First-principles data

crystal, symmetry, case, observed, theory, remark, calculated electronic band gap [eV]
Ba-Ru-Pd-Au compound Ba3RuPd4Au4, "P2, no. 3", -, -, HSE06 hybrid DFT, -, 0.0
Mo3Co, Pm-3n, -, -, DFT-LDA, -, 0.0
calcium manganese germanide CaMn4Ge6, "I-42m, no. 121", "(100) face, thickness t = 9.5 Å", -, r2SCAN meta-GGA, -, 0.0
tantalum carbide Ta6C5, "C2/m, no. 12", -, -, HSE06 hybrid DFT, -, 0.0
tricopper silicide (Cu3Si), -, "slab cut parallel to the (0001) plane, thickness ≈ 8 Å, Ag substituted for the outermost Cu", -, HSE06 hybrid DFT, -, 0.0
Ag-Cu-Al compound AgCu2Al4, "I4mm, no. 107", "(100) face, thickness t = 4.1 Å", -, HSEsol, -, 0.0
Fe2Ir2Mn2AlGa, "P-4m2, no. 115", -, -, HSE06 hybrid DFT, -, 0.0
HfSbTe4, "C2/m, no. 12", "two-dimensional crystal, number of layers: 1", -, HSE06+D3(BJ), -, 0.0
Ru-Co-Al compound Ru2CoAl3, "P4/nmm, no. 129", "(100) face, thickness t = 4.1 Å", -, HSE06 hybrid DFT, -, 0.0
Cd2Hg2MgZn5Se10, "Pm, no. 6", -, -, HSE06 hybrid DFT, -, 1.2
Pt-Cu compound Pt7Cu4, "P-1, no. 2", "(010) face, thickness t = 9.2 Å", -, HSE06 hybrid DFT, -, 0.0
Pt-Zn compound PtZn8, "I4/mmm, no. 139", -, -, HSE06 hybrid DFT, -, 0.0
Nb-Al-W compound NbAl2W12, "I4/m, no. 87", -, -, HISS, -, 0.0
ZrNi4P2, P42/mnm, -, -, HSE06 hybrid DFT, -, 0.0
magnesium zinc selenide MgZn4Se5, "I-4, no. 82", "(100) face, thickness t = 18.0 Å", -, HSEsol, -, 1.9
Ru-Ni-Al compound RuNi3Al4, "P4/mmm, no. 123", "(110) face, thickness t = 10.4 Å", -, N12, -, 0.0
Mo-Rh-Al compound MoRh3Al2, "P4/mmm, no. 123", -, -, r²SCAN-L, -, 0.0
Hf2IrCo2, -, "(100) film, about 10 Å thick (on the ordered crystal's own axes), with Ru for the outermost Co", -, HSE06 hybrid DFT, -, 0.0
iron chromium selenide FeCr2Se4, "C2/m, no. 12", -, -, DFT (PBEsol), -, 0.0
magnesium lead sulfide MgPb6S7, "C2/m, no. 12", "(100) face, thickness t = 12.9 Å", -, HSEsol, -, 1.8
Ti-Ir compound Ti4Ir3, "P6_3/m, no. 176", -, -, optB88-vdW, -, 0.0
beta-tungsten, -, -, "band gap = 0 eV (β, a metal, no gap)", HSE12s, -, 0.0
Mn-Fe-Pt-Ni compound Mn4FePtNi4, "P4/m, no. 83", -, -, WC, -, 0.0
ZrNb3C2N2, "P4/mmm, no. 123", -, -, SG4, -, 0.0
Ca-Ir-In compound CaIrIn4, "Pmma, no. 51", -, -, HSEsol, -, 0.0
Sr-Mg-Au compound SrMg2Au, "Cmcm, no. 63", "(110) face, thickness t = 16.4 Å", -, HSE06 hybrid DFT, -, 0.0
calcium chromium oxide CaCr2O6, "C2/m, no. 12", -, -, r2SCAN meta-GGA, doubtful, 0.4
Ba-Sr-In compound BaSr2In3, -, "slab cut parallel to the (101) plane, parent-cubic {310} orientation, with a thickness of about 8 Å", -, HSE12s, -, 0.0
PbGeSe2, "Cm, no. 8", -, -, HSE06 hybrid DFT, -, 0.7
Ti-W compound Ti2W, "I4/mmm, no. 139", "(110) face, thickness t = 9.0 Å", -, optB88-vdW, -, 0.0
La4N2O(11-20) surface, "R-3m, no. 166", thickness t = 9.1 Å, -, HSE06 hybrid DFT, -, 0.0
Ni-Au-In compound Ni2AuIn, "P6mm, no. 183", -, -, HSE06 hybrid DFT, -, 0.0